Simulation summary

We ran LAK on r²SCAN geometries on an O atom (bonded to 2 In and 2 Zn; 3.57 Å from the defect) at an O vacancy holding one H (charge -1; as H on metal; the missing O was bonded to 2 In, 1 Ga and 1 Zn; nearest metals Zn at 1.8 Å, Ga at 1.9 Å, In at 2.0 Å, In at 2.6 Å and In at 3.8 Å) in low-density amorphous InGaZnO4 (5.24 g/cm³) (remark: such values missed their lab check; a learned potential made the glass; it may ionize in a larger cell; metals trap two of the electrons, and in HSE06 such forms are almost never as stable as charge +1) and found that its NQCC C_Q for ¹⁷O is 0.97 MHz.